First-principles data

Formula & Case & Functional & Remark & Passivation energy relative to Cl2 molecules (negative if exothermic) with the Fermi level at Si midgap [eV] & HCl passivation energy E_pass with 1/2 H2 evolved (EF = Ev + Eg/2 of Si, exothermic if negative) [eV] \\
\hline
vacancy on an O site with Cl incorporated, near the interface of SiO2 on Si(001) (structure model 2) & 0.8 Å into the Si from interface 1 & hybrid DFT (HSE06) & one site in one model; not checked against measurements & -0.50 & 0.48 \\
N DB (two Si backbonds) + Cl near the Si4O5N2/Si(001) interface & 4.5 Å into the amorphous Si4O5N2 from interface 2 & HISS & one site in one model; the site was built around H, so may be tight; a lower structure may be missing; not checked against measurements & -0.41 & 0.61 \\